According to HSE06 on r2SCAN geometries, an O atom (bonded to 2 In and 2 Zn at 2.02 to 2.12 Å) in InGaZnO<sub>4</sub> in a low-density amorphous state at 5.24 g/cm³ (defect-free, quenched sample 7) (remark: such values missed their lab check; a learned potential made the glass) has a ¹⁷O quadrupolar coupling constant C_Q of 1.84 MHz. At the PBEsol + transition-state theory with r2SCAN vibrations level, TiSi<sub>2</sub> (Cmcm) (stoichiometric crystal) (remark: the same calculation in r2SCAN missed its lab check on diffusion in compounds; leaves out a mechanism that could be faster; a lower path may exist) shows a diffusion activation energy Q of Si in the c direction at 300 °C (net atomic transport, not tracer) of 1.33 eV, a log10 D_Si (cm²/s) at 100 °C, ∥ c, net transport, not tracer of -20.4, a log10 D_Si (cm²/s) at 300 °C, ∥ c, net transport, not tracer of -14.2 and a log10 D_Si (cm²/s) at 400 °C, ∥ c, net transport, not tracer of -12.4. At the HSE06-D3(BJ)//r2SCAN+rVV10 level, the etch step *HfF + HF(g) → *HfF-F + H (on 1 O) (HF splitting its H-F bond; once the site has reacted with 1 HF) on clean (-111) facet of m-HfO<sub>2</sub> (1.31 nm² cell) (remark: not checked against measurements; a higher saddle may lie on the way; the saddle covers only a later part of the step) shows an activation energy from the initial state of 0.12 eV and a ΔE<sub>TS</sub> (relative to the separated reactants) of -1.32 eV. At the LAK on r2SCAN geometries level, heavily nitrogen-doped GaAs (F-43m, 1.4×10²¹ dopant atoms/cm³ on 6.25% of the arsenic sites) (periodic array of neutral dopants, at the undoped r2SCAN lattice, no spin-orbit coupling) (remark: not checked against measurements) shows a conduction band edge shift ΔE<sub>c</sub> on doping (lowest split level) of -0.816 eV, a spectral weight of the lowest sublevel of the split CBM of 69 %, a dopant-induced shift of the second-lowest CBM sublevel of 0.823 eV, a spectral weight of the second-lowest sublevel of the split CBM of 12 %, a doping-induced shift of the third-lowest sublevel of the split conduction band edge of 1.369 eV and a spectral weight of the third-lowest level into which the conduction band edge splits of 14 %. At the PBEsol + Boltzmann transport with a constant mean free path level, L12 HfIr<sub>3</sub> (r2SCAN structure) (remark: the same calculation in r2SCAN missed its lab check) shows an ordinary low-field Hall coefficient R<sub>H</sub> at 295 K (negative for electrons) of 1.68 ×10⁻¹⁰ m³/C. According to optB88-vdW//rev-vdW-DF2, the reaction NH3* + F* → NH2* + HF* on Rh(111) (remark: not checked against measurements) has a Δ<sub>r</sub>E for separately adsorbed species of 0.39 eV. According to rev-vdW-DF2, the dissociation of Al(N(CH<sub>3</sub>)<sub>2</sub>)3Cl* into Al(N(CH<sub>3</sub>)<sub>2</sub>)2Cl* and N(CH<sub>3</sub>)<sub>2</sub>* on Al-terminated RuAl(100) has an Al–N distance in the transition state, breaking bond of 2.93 Å, a transition-state imaginary-mode wavenumber with immobile slab atoms, sign dropped of 34 cm⁻¹, a Bader charge on the adsorbate in the transition state (net) of -1.54 e and a ΔE<sub>ZPE</sub>‡ for the forward reaction of -0.07 eV. According to RPBE ΔSCF on r2SCAN+rVV10 geometries, a surface O atom (bonded to 3 Mo, and to Hf of the adsorbate; 0.1 Å above the adsorbate-free surface's top heavy atom; one of 2 alike) beside intact adsorbed Hf(NMe2)4 on half-monolayer (2×1) phase of O in triply coordinated sites on Mo(110) (coverage 0.89 per nm²) (remark: its lab check passed, but had no case like this; partly dissociated, with a bond stretched by over 18%; at best metastable, as a reacted form is lower) has an O 1s binding energy (referenced to the Fermi level, calibrated to one measured line) of 530.74 eV. At the DD-PBE0 on HSE06 geometries level, N on O's site next to a vacancy of Zn in wurtzite ZnO (P63mc) (charge +1, spin 1, about C1 symmetry, nucleus: Zn with 3 O at 1.92 to 1.94 Å and 1 N at 2.16 Å, 2.16 Å from the atom with the most spin) shows a C<sub>Q</sub>(⁶⁷Zn) of 31.3 MHz and an integrated spin magnetization in the atom's Voronoi volume of 0.054 electrons. According to DD-r2SCAN, the (Va<sub>Ga</sub> + Mn<sub>Ga</sub>) complex in hexagonal GaN (net spin 2 μB at charge -1 and 3 μB at charge -2) (remark: the spin is unsure; may be a broken-symmetry spin state; such values missed their lab check) has a vertical optical emission energy, conduction band to defect, charge -1 before capture of 0.91 eV, a vertical excitation energy from the defect level to the CBM, initial charge state -2 of 2.17 eV, a vertical emission energy for recombination of a valence band hole with the defect in charge state -2 of 1.52 eV and a vertical hole photoionization energy of the defect in charge state -1 of 2.78 eV. At the scalar-relativistic PBE0 level, the isolated neutral Ti–Te diatomic system (lowest electronic state found, relative to the separate atoms) (remark: not checked against measurements) shows an interaction energy at a separation of 0.6 Å of 1059.6 eV, an interaction energy at a separation of 0.7 Å of 620.1 eV, an interaction energy at a separation of 0.8 Å of 389.0 eV, an interaction energy at a separation of 0.9 Å of 256.8 eV, an interaction energy at a separation of 1 Å of 173.2 eV and an interaction energy at a separation of 1.1 Å of 116.7 eV. At the r2SCAN level, Co at the Σ3 symmetric tilt boundary with (111) boundary plane and [1-10] tilt axis in fcc Cu (most stable site, one solute atom per 0.66 nm²) shows a distance between the cobalt solute and its closest copper neighbor of 2.53 Å, a Bader charge of the Co solute of 0.19 e, an on-site moment of the Co solute by Hirshfeld population analysis of 1.84 Bohr magnetons and a Voronoi polyhedral volume of the Co solute atom of 11.5 Å^3. At the r2SCAN+rVV10 level, a surface O atom (bonded to Si, and to V of the adsorbate; 0.1 Å above the adsorbate-free surface's top heavy atom) beside the adsorbed product of the step O-H* + VOCl3 → O-VOCl2* + HCl on silanol-terminated SiO<sub>2</sub> (α-cristobalite, (101) face) with 4.9 single ≡Si–OH sites per nm² (coverage 0.61 per nm²) (remark: the product may have lower forms) shows an interatomic distance between bonded O and Si atoms of 1.65 Å and an oxygen–vanadium bond distance to the adsorbate of 1.73 Å. According to ωB97M-V/SMD//B3LYP-D4, HF-induced splitting of Ge(OH)<sub>3</sub>-SnH<sub>3</sub> (GeSn model cluster) at its Ge–Sn bond under aqueous conditions (3 further explicit waters, etchant at 1 mol/L, associative path) (remark: this method missed its lab check) has a Gibbs free energy barrier at 25 °C (largest rise from the reactants or any preceding minimum) of 135.0 kJ/mol, a log10 of the pseudo-first-order Eyring rate constant per bond in s⁻¹ at 25 °C and 1 mol/L etchant of -10.9 and a common logarithm of the per-bond second-order rate constant k<sub>2</sub> in L mol⁻¹ s⁻¹ (Eyring theory, 25 °C, infinite dilution) of -10.9. According to r2SCAN + Boltzmann transport with a constant mean free path, TlCu<sub>2</sub>S<sub>2</sub> (I4/mmm) (r2SCAN structure) (remark: this method missed its lab check; so anisotropic that a polycrystal's value can lie far from the mean) has an ordinary Hall coefficient for B ∥ a and ω<sub>cτ</sub> ≪ 1 at 295 K (R<sub>H</sub> < 0 for electrons) of 3.72 ×10⁻¹⁰ m³/C, a 295 K low-field ordinary Hall coefficient (B along c, electrons negative, holes positive) of 4.34 ×10⁻¹⁰ m³/C and an ordinary ⟨R<sub>H</sub>⟩ (295 K, B → 0, orientation average) of 3.93 ×10⁻¹⁰ m³/C. According to scalar-relativistic PBE0, the isolated neutral Ne–Nb diatomic system (lowest electronic state found, relative to the separate atoms) (remark: not checked against measurements) has an interaction energy at a separation of 1.1 Å of 44.51 eV, an interaction energy at a separation of 1.2 Å of 29.99 eV, an interaction energy at a separation of 1.3 Å of 20.04 eV, an interaction energy at a separation of 1.4 Å of 13.17 eV, an interaction energy at a separation of 1.5 Å of 8.500 eV and an interaction energy at a separation of 1.6 Å of 5.357 eV. According to rev-vdW-DF2, the reaction step Ta(NH<sub>2</sub>)Cl<sub>5</sub>(ad) → Ta(HCl)(NH)Cl<sub>4</sub>(ad) over ε-TaN(10-11) with nitrogen termination (remark: this method missed its lab check; the barrier may be too low, as DFT didn't follow the whole path) has a barrier height from the adsorbed reactant to the transition state of 1.86 eV. At the r2SCAN+rVV10 level, Cl-substituted rutile TiO<sub>2</sub>(110) (initially bare, 3.5 O/nm² replaced, 2 Cl per O) (1.15 nm² cell) (remark: from a provisional projection; sensitive to the slab's thickness) shows a mean Cl-Ti ICOHP for added chlorine bonded to 1 Ti of -4.91 eV and an ICOBI_avg (Cl–Ti) for added Cl with 1 Cl–Ti bonds of 1.06. According to r2SCAN+rVV10//rev-vdW-DF2, the reaction cyclo[CH2CH2CH2CHCH2CH2CHCH]* → cod* + H* on Al/Ir-terminated IrAl(110) (cod: 1,5-cyclooctadiene) (remark: not checked against measurements) has a Δ<sub>r</sub>E for separately adsorbed species of -0.73 eV. According to r2SCAN+rVV10, butylphosphonic acid adsorbed on amorphous Ta<sub>2</sub>O<sub>5</sub> with 4.7×10¹⁴ OH/cm² (1.27 nm² cell) (remark: one patch of a glass that a learned potential made; the slab has a lower form) has a d(O_ads–Ta_surf), shortest of 2.13 Å, a d(H_ads–O_surf), shortest of 1.54 Å, a percentage elongation of the most stretched O-H bond of the adsorbate of 6 % and a net Bader charge of the adsorbed molecule of 0.04 e. According to PBEsol (partly with r2SCAN force constants) + T-matrix and Boltzmann transport, Mo on Si's site in 4H-SiC (P63mc) (4H polytype, quasi-cubic (k) Si site, neutral, 2 unpaired electrons, 1e20 defects/cm³) (remark: the same calculation in r2SCAN missed its lab check; leaves out scattering by the defect's spin or reorientation; from a small supercell, whose images affect the defect strongly) has a mean phonon scattering rate at 2 THz due solely to defect-induced IFC changes of 0.29 ns⁻¹, a mean phonon scattering rate at 3 THz due solely to defect-induced IFC changes of 1.9 ns⁻¹, a mean phonon scattering rate at 4 THz due solely to defect-induced IFC changes of 12 ns⁻¹, a mean phonon scattering rate at 6 THz due solely to defect-induced IFC changes of 94 ns⁻¹, a mean phonon scattering rate at 8 THz due solely to defect-induced IFC changes of 99 ns⁻¹ and a mean phonon scattering rate at 12 THz due solely to defect-induced IFC changes of 53 ns⁻¹. According to optB88-vdW//r2SCAN+rVV10, the reaction [C2H3O2]* + Hf(NMe2)4 → NMe2* + [C2H3O2]Hf(NMe2)3* (Hf(NMe2)4 = tetrakis(dimethylamido)hafnium) at a full inhibitor layer of acetic acid (bound by AcOH → C2H3O2* + ½ H2; 7.6 per nm²) on bare Ru(0001) (1.57 nm² cell) (remark: not checked against measurements; from a constrained structure, not a true saddle; its electronic state is in doubt) has a saddle-point energy relative to the isolated reactants of 4.49 eV and a reaction barrier from the adsorbed state of 5.27 eV. At the transition-state theory on ωB97M-V//r2SCAN+rVV10 level, H2O adsorbed on a full inhibitor layer of benzenethiol (bound by PhSH + NH2* → C6H5S* + NH3; 3.4 per nm²) on amorphous Si3N4 with 4.3 NH2 and 4.3 NH per nm² (1.16 nm² cell, gas at 10 Pa) (remark: r2SCAN+rVV10 missed its lab check on layers' densities and losses; one patch of a glass that a learned potential made; the slab has a lower form) shows a lg θ<sub>eq</sub> for molecular adsorption at 250 °C, with no reactions considered of -9.9. At the rev-vdW-DF2//r2SCAN+rVV10 level, the reaction H* + H* → H2(g) (recombinative desorption) at neighbouring atoms of two dimers in one row (Si-H and Si-H) on otherwise clean Si(001)-(2×1) with the first atom dimerised to one Sn atom (2.36 nm² cell) (remark: not checked against measurements) shows a reaction energy to the separated products of 1.63 eV, a reaction energy to the adsorbed products, before desorption of 1.55 eV and a product desorption energy of 0.08 eV. According to transition-state theory on r2SCAN+rVV10, the reaction W(CO)6 → W(CO)5* + CO* on TiN (100), bare (1.16 nm² cell, gas at 10 Pa) (remark: this method missed its lab check on sticking probabilities; the product can fall back, so it assumes a further step that takes 1 s) has a log10 of net reaction events per site per second at 150 °C, disregarding competing reactions of 1.3, a log10 of net reaction events per site per second at 250 °C, disregarding competing reactions of 1.1, a log10 of net reaction events per site per second at 350 °C, disregarding competing reactions of -0.8 and a log10 of net reaction events per site per second at 450 °C, disregarding competing reactions of -2.7. At the r2SCAN level, a Ga atom (bonded to 4 O; 1.72 Å from the defect) at an O vacancy (charge +2; the missing O was bonded to 2 In, 1 Ga and 1 Zn; nearest metals Ga at 1.7 Å, Zn at 2.1 Å, In at 2.4 Å, In at 2.5 Å and In at 3.5 Å) in amorphous 2:3:1 indium-gallium-zinc oxide (remark: such values missed their lab check; a learned potential made the glass; includes a lasting rearrangement of the glass) shows a NQCC C_Q for Ga-71 of 16.1 MHz and an EFG asymmetry parameter η of 0.55. According to r2SCAN+rVV10, Na adatom on free-standing h-BN monolayer containing a four-atom nanopore (one N and its three nearest neighbours) with one H attached to each of its 6 rim atoms (at the transition state for passing through) has a distance from the sheet's mid-plane of 0.41 Å, a q<sub>Bader</sub>(Na) of 0.53 e, a Hirshfeld magnetic moment of Na of 0.36 Bohr magnetons, a total magnetisation of 1 Bohr magnetons, a shortest Na–H distance d<sub>min</sub> of 2.20 Å and a shortest Na–N distance d<sub>min</sub> of 2.67 Å. At the rev-vdW-DF2 level, the reaction Al(CH3)(Cp)* → Al(Cp)* + CH3* on Al-terminated Al3Ta(110) (remark: this method puts whole depositions too far uphill) shows a Δ<sub>r</sub>E for separately adsorbed species of 0.20 eV. According to rev-vdW-DF2, the surface reaction MoO(OH)_ads → MoO_ads + OH_ads on tetragonal MoSi<sub>2</sub>(112), Si termination (remark: this method puts whole depositions too far uphill) has a Δ<sub>r</sub>E for separately adsorbed species of -0.29 eV. According to scalar-relativistic MP2, the isolated neutral H–Au diatomic system (lowest electronic state found, relative to the separate atoms) (remark: not checked against measurements) has an interaction energy at a separation of 1.3 Å of -2.608 eV. At the PBE0-D3(BJ) level, the gas-phase reaction SiH3N(CH3)2 → SiHN(CH3)2 + H2 (remark: the same calculation in ωB97M-V missed its lab check on main-group barriers) shows a ΔH‡ at 298 K for one step of 241.6 kJ/mol and an activation entropy ΔS‡ at 298 K, 1 bar, one step of 5 J/(mol K). At the a collision-limit estimate on PBE0-D3(BJ) level, the gas-phase reaction La(tBu)Cl2 → LaCl2 + tBu (remark: not checked against measurements) shows an upper limit of log10 k∞ (k∞ in s⁻¹) at 200 °C of -7.0, an upper limit of log10 k∞ (k∞ in s⁻¹) at 300 °C of -2.4 and an upper limit of log10 k∞ (k∞ in s⁻¹) at 400 °C of 0.8.